Calculated properties

crystal	case	theory	remark	⁵⁷Fe hyperfine coupling constant A1 (principal values A1, A2, A3 in order of increasing magnitude) [MHz]	⁵⁷Fe hyperfine principal value of intermediate magnitude [MHz]	largest-magnitude principal component of A(⁵⁷Fe) [MHz]	⁵⁷Fe Fermi contact hyperfine term due to core spin polarization [MHz]
argutite (GeO2)	point defect Fe_Ge, charge 0, spin 1, about D2h symmetry, nucleus: Fe with 6 O at 1.87 to 1.88 Å, part of the defect and with the most spin	hybrid DFT (HSE06)	transition-metal guests' couplings missed their lab check; the orbital term is left out, and may be large	7.81	-27.0	-28.0	-32.7